P-4m2 phase of Si₃Ge with antimony substituted for 1.04% of its silicon atoms (3.8×10²⁰ dopants per cm³), ordered alloy, neutral dopant supercell, mm2 site bonded to 2 Si and 2 Ge, cell not relaxed after doping (undoped r2SCAN lattice), no spin-orbit by LAK on r2SCAN geometries (remark: not checked against measurements; another form is close in energy, and other methods may prefer it) → energy of the conduction valley at 0.33 along Γ→Z above the CBM, undoped host 0.156 eV, change in the conduction valley energy at 0.33 of the Γ→Z path relative to the band edge due to doping 0.001 eV